PBE run on tetragonal Co2Cu (I4/mcm, no. 140) finished: DOS within ~0.2 eV of EF = 1.078 states/eV per atom, electron spin polarization in an energy window around EF = -69.29 %, largest atomic spin magnetic moment = 1.687 μ_B